DFT results

Crystal, Symmetry, Case, Functional, Mean density of states in a window of roughly ±0.4 eV centred on E_F [states/eV per atom]
AlCu2Ti, P2/m, "neutral Ti_Al center, simulation box of 36 atoms", PBEsol, 0.829